Computed values

Q: What does DFT (r2SCAN) give for CdIn2Te4 (I4/m)?
A: The formation energy per atom is -0.4 eV atom⁻¹.

Q: What does hybrid DFT (HSE06) give for Mg₂Mn₃O₈ (P6₃mc)?
A: The formation energy per atom is -2.0 eV atom⁻¹.